Computed values

Q: What does HISS give for C on a lattice site adjacent to a Cl interstitial defect in diamond cubic Si (Fd-3m) (total spin moment of 1 μB in the 0 charge state and 0 μB in the -1 charge state, with a metastable structure in the -1 charge state) (remark: one charge would lose its carrier to a band; such values missed their lab check)?
A: The relaxation energy in charge state 0, from the equilibrium geometry of charge state -1 is 0.18 eV, the Huang–Rhys S of the final charge state 0 after a vertical transition at the geometry of charge state -1 is 6.1, the effective harmonic phonon energy of the q = 0 potential energy curve in the 0/-1 configuration coordinate diagram is 29 meV, the relaxation energy in charge state -1, from the equilibrium geometry of charge state 0 is 0.09 eV, the Huang–Rhys S of the final charge state -1 after a vertical transition at the geometry of charge state 0 is 3.4 and the effective harmonic phonon energy of the q = -1 potential energy curve in the 0/-1 configuration coordinate diagram is 28 meV.

Q: What does rev-vdW-DF2 give for adsorbed CH2CH2I on Rh(111) (cyclopentadienyl precoverage 1.9 nm⁻²) (supercell area of 1.57 nm²) (remark: an adsorbed state may be short-lived)?
A: The minimum bond length from adsorbed-species carbon to surface rhodium is 2.10 Å, the minimum bond length from adsorbed-species iodine to surface rhodium is 2.60 Å, the longest intra-adsorbate C-H bond length is 1.11 Å, the intra-adsorbate C–C bond length is 1.50 Å and the internal C-I bond length of the adsorbate is 2.24 Å.

Q: What does HSE06 give for a Mg interstitial defect in B1 PbSe (each chemical potential set to the energy per atom of the pure element) (remark: a lower state may be missing; not checked against measurements)?
A: The midgap formation energy is -0.54 eV, the energetically most favorable charge state, Fermi level halfway between VBM and CBM is 2 e and the energy of formation for net charge +2 with the electron chemical potential at the VBM is -1.26 eV.

Q: What does ωB97X-D3(BJ) give for the transition state of the gas-phase ligand exchange WOF4 + In(CH3)3 → WO(CH3)F3 + In(CH3)2F (singlet path, step 2 of 2)?
A: The W–F separation for the bond that undergoes scission in the reaction is 2.85 Å, the Mayer bond order (MBO) of the W–F bond cleaved during the reaction is 0.11, the In–C separation for the bond that undergoes scission in the reaction is 3.13 Å, the Mayer bond order (MBO) of the In–C bond cleaved during the reaction is 0.09, the W-C internuclear distance for the bond formed in going from reactants to products is 2.14 Å and the W-C Mayer bond order (bond formed by the reaction) is 1.01.

Task: estimate the DD-PBE0 on HSE06 geometries result for a Be dopant on a B site adjacent to a N-site vacancy in h-BN (P63/mmc) (at the measured lattice, charge +1, spin 1/2, about Cs symmetry, nucleus: Be with 3 N at 1.56 to 1.92 Å, part of the defect, 3.0 Å from the atom with the most spin) (remark: this charge is never the stable one).
Answer: isotropic hyperfine coupling constant for ⁹Be 0.97 MHz, axial component b of the beryllium-9 hyperfine tensor (A∥ = A_iso + 2b) -0.82 MHz and Voronoi atomic spin population ρ 0.059 electrons

Task: estimate the HSE06 result for an O atom (bonded to 1 Al at 1.78 Å, 1 Ga at 1.87 Å and 1 In at 2.35 Å; bonded to the added Al; 3.9 Å into the amorphous InGa3Zn2O8 from the interface) at Al on Ga's site (charge 0; 2.1 Å into the amorphous InGa3Zn2O8 from the interface) in a stack of bilayer of a-Al2O3 on top of a-InGa3Zn2O8 (remark: one small model of the interface).
Answer: ground-state intrinsic atomic orbital (IAO) charge on the oxygen atom -0.89 e

Q: What does DD-PBE0 on HSE06 geometries give for a B dopant on a Si site adjacent to an O-on-N antisite defect in sinoite (Si2N2O) (charge +1, spin 1/2, about C1 symmetry, nucleus: N with 1 B at 1.55 Å and 2 Si at 1.82 to 1.84 Å, with the most spin)?
A: The a_iso(¹⁴N) is 34.4 MHz, the dipolar hyperfine coupling T of ¹⁴N (A∥ = A_iso + 2T) is 40.2 MHz, the e²Qq/h (¹⁴N) is 4.01 MHz and the Voronoi atomic spin population ρ is 0.833 electrons.

Task: estimate the r2SCAN+rVV10 result for a substrate-free HfO2 film 8 cation layers thick, cut parallel to the (112) plane of the tetragonal P42/nmc crystal (3 adsorbed H2O per face per 36 Å² surface unit cell, indices based on a 3.6 × 3.6 × 5.2 Å unit cell) (remark: this method missed its lab check; the bare film is only metastable; it may have no barrier to the lower form; only metastable).
Answer: [E(slab + n H2O) − E(bare slab) − n E(H2O)]/n -1.679 eV

Task: estimate the rev-vdW-DF2 result for an atom of iodine bound to the silicon-terminated (111) face of NiSi2 already covered with 7.8 CO units per square nanometer (supercell area of 1.15 nm²) (remark: an adsorbed state may be short-lived; the layer has a lower arrangement that the search missed; the layer is metastable).
Answer: total net Bader charge summed over the adsorbate atoms -0.41 e, ΔΦ_ads -0.02 eV and wavenumber of the stiffest harmonic adsorbate mode 125 cm^-1

Q: What does optB88-vdW//rev-vdW-DF2 give for RuF5 adsorbed on an aluminum-terminated RuAl(100) slab precovered with 11.2 fluorine atoms per nm² (supercell area of 1.07 nm²) (remark: the same calculation in rev-vdW-DF2 missed its lab check on clean surfaces; the surface itself rearranges; the layer rearranges into a higher form than its reference, and a lower one may exist; it may split as it lands)?
A: The adsorption energy relative to that on the clean surface (positive = destabilized) is 3.69 eV.

Q: What does r2SCAN+rVV10 give for an isolated W adatom on Ti(0001) (remark: this method missed its lab check on metal adatoms; functionals disagree on its spin)?
A: The adatom adsorption energy, E_ads = E(slab+atom) − E(slab) − E(atom) is -5.482 eV.

Task: estimate the LAK on r2SCAN geometries result for a Zn atom (neighbours O at 1.97, 2.01, 2.02 and 2.24 Å; nearest metal Ga at 2.97 Å; 2.05 Å from the defect) at an O vacancy holding one H (charge 0; as H on metal; the missing O was bonded to 1 In, 2 Ga and 1 Zn; nearest metals Ga at 1.9 Å, Zn at 2.1 Å, Ga at 2.5 Å, In at 2.7 Å and Ga at 3.3 Å) in amorphous multicomponent oxide with In, Ga and Zn cations in a mole ratio of 2:3:1 (remark: a learned potential made the glass; it may ionize in a larger cell; this form is never the stable one in HSE06).
Answer: spin-up minus spin-down s-electron count in the atomic PAW sphere 0.034 electrons, p-projected spin density integrated over the atomic PAW sphere 0.025 electrons and d-projected spin population within the atomic PAW sphere 0.006 electrons

Q: What does G0W0@ωB97X-D3(BJ)//ωB97X-D3(BJ) give for gaseous GaCl2 (name: gallium dichloride) (remark: not checked against measurements)?
A: The E_B of occupied level 13 (numbered from the HOMO, degenerate levels grouped) is 27.9 eV.

Task: estimate the RPBE//rev-vdW-DF2 result for the reaction Co(iPr-dad)2* → Co(CH3CH(CH3)NCHCNCH(CH3)CH3)(iPr-dad)* + H* on Co/Si-terminated CoSi2(110) (iPr-dad: 1,4-diisopropyl-1,4-diazabutadiene) (remark: this method puts whole depositions too far uphill).
Answer: reaction energy for separately adsorbed reactants and products -0.64 eV

Task: estimate the optB88-vdW//rev-vdW-DF2 result for MoCl4_ad on the Si termination of tetragonal MoSi2(112) already bearing I adatoms at an areal density of 5.6 nm⁻² (supercell area of 1.24 nm²) (remark: the same calculation in rev-vdW-DF2 missed its lab check on clean surfaces; the surface itself rearranges; the layer rearranges into a higher form than its reference, and a lower one may exist; the search may have missed a lower arrangement of the layer).
Answer: E_ad (negative = bound) -0.57 eV

Q: What does optB88-vdW//rev-vdW-DF2 give for CH3O adsorbed on Ru(0001) precovered with 5.9 CH3 per nm² (1.02 nm² cell) (remark: the same calculation in rev-vdW-DF2 missed its lab check on clean surfaces)?
A: The formation energy (gas-phase references: CH4, H2O, H2) is 0.48 eV and the adsorption energy relative to that on the clean surface (positive = destabilized) is 0.20 eV.

Q: What does rev-vdW-DF2 on r2SCAN+rVV10 geometries give for the reaction Si-O + NH3 → Si-NH2 + H-O of one molecule with one Si-O bond in amorphous HfSiO4 network (representative scissile bond of 1.62 Å, attacked Si center 4-fold coordinated by O, departing O 2-fold by Si with a bond angle of 138°) (remark: barely checked against measurements; a learned potential made the glass; other bonds change too; probably about 0.2 eV too low, to judge by coupled cluster on molecules; the search is unsure in glasses with a metal)?
A: The transition-state energy relative to the gas-phase molecule and pristine glass is 2.23 eV.

Q: What does r2SCAN with a full core hole give for an O atom (neighbours Ga at 1.81 Å (which has 4 O), Zn at 2.13 Å (4 O), In at 2.18 Å (6 O), In at 2.30 Å (6 O)) in amorphous In-Ga-Zn oxide (In:Ga:Zn = 5:1:6) (defect-free, quenched sample 7, rearranged to a lower form, 1 eV broadening, energy scale calibrated to ZnO's measured peak) (remark: not checked against measurements; a learned potential made the glass)?
A: The σ_peak (O K-edge absorption, 1st of 2 peaks) is 1.21 Mb and the X-ray absorption cross-section σ at the 2nd of 2 O K-edge peaks is 0.55 Mb.

Task: estimate the r2SCAN+rVV10 result for the reaction Mg(THF)* + THF(g) → Mg(THF)2* at a top Mg atom (originally bonded to 5 F) on MgF2(110) (1.58 nm² cell) (remark: not checked against measurements; a state may be metastable).
Answer: ligand uptake energy (negative = exothermic) 0.22 eV

Q: What does r2SCAN+rVV10 with HSE06 band edges give for a Ga dopant on a Cd site in cubic Mg3CdTe4 (P-43m) (alloy with ordered site occupancies, growth conditions best suited to forming the defect, μ_Ga − μ_Ga(elemental) = 0 eV, μ_Cd − μ_Cd(elemental) = -0.2 eV) (remark: not checked against measurements)?
A: The energy of formation for net charge +1 with the electron chemical potential at the VBM is -0.98 eV and the energy of formation for net charge -1 with the electron chemical potential at the VBM is 3.21 eV.

Q: What does ωB97X-D3(BJ) give for the TS for gas-phase protolytic ligand exchange between AlF3 and CH3C(O)OH forming Al(CH3C(O)O)F2 with release of HF (on the S = 0 spin surface)?
A: The bond-breaking Al···F distance is 2.00 Å, the Mayer bond order of the scissile aluminum–fluorine bond is 0.42, the bond-breaking H···O distance is 1.66 Å, the Mayer bond order of the scissile hydrogen–oxygen bond is 0.06, the incipient Al–O bond distance is 1.85 Å and the Mayer's bond order for the nascent aluminum-oxygen bond is 1.07.

Task: estimate the HSE06 result for a Si DB with three C nearest neighbours near the interface of SiO2/4H-SiC, polar faces (0.8 Å into the 4H-SiC from interface 1, the Si face, (0001), of 4H-SiC against SiO2, total charge 0, reaction: Si-F + H2O → Si-OH + HF) (remark: one path at one site in one model; the bonds that change differ from those named; not checked against measurements).
Answer: initial-state energy relative to the isolated neutral passivated site and gas-phase H2O -0.10 eV, saddle-point energy measured from the neutral passivated site and a gas-phase H2O molecule at infinite separation 2.57 eV and energy of the final state with respect to the neutral passivated site alone and a free H2O molecule 0.29 eV

Task: estimate the r2SCAN result for a Zn atom (bonded to 4 O; 2.95 Å from the defect) at interstitial H (charge -1; as H on metal; nearest metals Zn at 1.6 Å, Zn at 1.7 Å, Zn at 2.5 Å, Zn at 3.0 Å and Ga at 3.0 Å) in amorphous Ga-Zn oxide (Ga:Zn = 1:5) (remark: not checked against measurements; a learned potential made the glass; usually not the lowest form at this charge; includes a lasting rearrangement of the glass; without the cell's charged background, about 0.2 eV higher per unit of positive charge; with the core hole its sign may differ).
Answer: initial-state Zn 1s core-level binding energy shift relative to the Zn average in the defect-free film -0.09 eV and Zn 1s binding energy shift without final-state effects, relative to the same atom in the absence of the defect -0.01 eV

Q: What does LAK on r2SCAN geometries give for the O atom (of those within 4 Å) whose 1s level changes most at an O vacancy holding two H (charge 0) in amorphous multicomponent oxide with In, Ga and Zn cations in a mole ratio of 2:1:2 (remark: such values missed their lab check; a learned potential made the glass; some sites include a lasting rearrangement of the glass)?
A: The unsigned ¹⁷O QCC (C_Q), avg. of 7 sites is 2.80 MHz, the ¹⁷O C_Q magnitude (min of 7 sites) is 2.14 MHz, the largest absolute ¹⁷O quadrupole coupling constant C_Q among 7 sites is 3.33 MHz and the standard deviation (1σ) of the magnitude of the ¹⁷O quadrupolar coupling constant C_Q over 7 sites is 0.42 MHz.

Q: What does rev-vdW-DF2 give for MoP* on the Mo/N-terminated β-Mo2N(001) surface?
A: The minimum bond length from adsorbed-species molybdenum to surface nitrogen is 1.98 Å, the shortest Mo-Mo bond length at the adsorbate/surface interface is 2.31 Å, the minimum bond length from adsorbed-species phosphorus to surface molybdenum is 2.53 Å and the internal Mo-P bond length of the adsorbate is 2.41 Å.

Q: What does rev-vdW-DF2 give for an atom of iodine bound to the silicon-terminated (10-12) face of NbSi2 already covered with 7.8 CH3O units per square nanometer (supercell area of 1.53 nm²) (remark: the surface itself rearranges)?
A: The total net Bader charge summed over the adsorbate atoms is -0.45 e, the ΔΦ_ads is 0.29 eV and the wavenumber of the stiffest harmonic adsorbate mode is 98 cm^-1.

Task: estimate the HSE06-D3//r2SCAN+rVV10 result for SiHMe3 adsorbed on bare Cu2O(111) (coverage 0.81 per nm², reacted: split into SiC3H9 (on O) and OH (with O from the surface, unbound), 1 Si-H bond opened) (remark: not checked against measurements; other products may be lower).
Answer: adsorption energy of the reacted state relative to the gas-phase molecule (negative if exothermic) -2.43 eV

Task: estimate the ωB97M-V//ωB97X-D3(BJ) result for the oxidative addition of HI to Rh(C2H4)2(acac) in the gas phase, giving RhH(C2H4)2(acac)I (acac: acetylacetonate) (remark: this method missed its lab check on transition metals' reaction enthalpies; a species has a lower, rearranged form).
Answer: Δ_rH(298 K) -29.7 kJ mol⁻¹, Gibbs free energy change for the reaction at 100 °C and 1 bar 20.2 kJ mol⁻¹, Gibbs free energy change for the reaction at 200 °C and 1 bar 33.9 kJ mol⁻¹, Gibbs free energy change for the reaction at 300 °C and 1 bar 47.6 kJ mol⁻¹ and Gibbs free energy change for the reaction at 400 °C and 1 bar 61.2 kJ mol⁻¹

Q: What does HSE06 on r2SCAN geometries give for an O atom (bonded to 4 In; 3.22 Å from the defect) at an O vacancy (charge +2; the missing O was bonded to 3 In; nearest metals In at 2.3 Å, In at 2.5 Å, In at 3.2 Å, In at 3.6 Å and In at 3.7 Å) in amorphous In-Zn mixed oxide with a molar In-to-Zn ratio of 5:1 (remark: such values missed their lab check; a learned potential made the glass; includes a lasting rearrangement of the glass)?
A: The ¹⁷O quadrupolar coupling constant C_Q is 2.09 MHz.

Q: What does harmonic transition-state theory on rev-vdW-DF2 give for the surface reaction H2* + I* → HI* + H* on the Si/Ti-terminated Ti5Si3(0001) surface (remark: this method missed its lab check on barriers; the program warned about an electronic state; the barrier may be too low, as DFT didn't follow the whole path)?
A: The lg(k_f/s⁻¹) at 200 °C, site-normalised, unit coverages is -15.5, the lg(k_f/s⁻¹) at 300 °C, site-normalised, unit coverages is -10.7, the lg(k_f/s⁻¹) at 400 °C, site-normalised, unit coverages is -7.4 and the log10 of the backward rate constant in site⁻¹ s⁻¹ at 300 °C and unit coverages is -1.0.

Q: What does G0W0@ωB97X-D3(BJ)//ωB97X-D3(BJ) give for gaseous Hf(CH2tBu)Cl3 (name: trichloro(neopentyl)hafnium) (remark: not checked against measurements)?
A: The E_B of occupied level 7 (numbered from the HOMO, degenerate levels grouped) is 13.2 eV, the E_B of occupied level 8 (numbered from the HOMO, degenerate levels grouped) is 13.2 eV, the E_B of occupied level 9 (numbered from the HOMO, degenerate levels grouped) is 13.8 eV, the E_B of occupied level 10 (numbered from the HOMO, degenerate levels grouped) is 14.1 eV, the E_B of occupied level 11 (numbered from the HOMO, degenerate levels grouped) is 14.5 eV and the E_B of occupied level 12 (numbered from the HOMO, degenerate levels grouped) is 15.5 eV.

Task: estimate the G0W0@ωB97X-D3(BJ)//ωB97X-D3(BJ) result for gaseous Hguan (name: N,N'-diisopropyl-N'',N''-dimethylguanidine).
Answer: E_B of occupied level 7 (numbered from the HOMO, degenerate levels grouped) 12.7 eV, E_B of occupied level 8 (numbered from the HOMO, degenerate levels grouped) 12.8 eV, E_B of occupied level 9 (numbered from the HOMO, degenerate levels grouped) 13.2 eV, E_B of occupied level 10 (numbered from the HOMO, degenerate levels grouped) 13.5 eV, E_B of occupied level 11 (numbered from the HOMO, degenerate levels grouped) 13.6 eV and E_B of occupied level 12 (numbered from the HOMO, degenerate levels grouped) 13.9 eV